First-principles data

LaAgO2 in R-3m, No. 166 (cell parameters taken from KLaO2) was studied in PBEsol, where its m_e* equals 0.35 m_e.
SnGe2Se3 in P-3m1 was studied in PBE, where its volume per atom equals 24.2 Å³ per atom.